Simulation summary

With r2SCAN, we obtain for orthorhombic nickel germanide a T_c (μ* = 0.10) of 0.00 K and a T_c (μ* = 0.16) of 0.00 K.
Calculations on tetragonal ordered Hf0.5Ti0.5N in P4/mmm, tetragonal with r2SCAN yield a T_c (μ* = 0.10) of 19 K and a T_c (μ* = 0.16) of 13 K.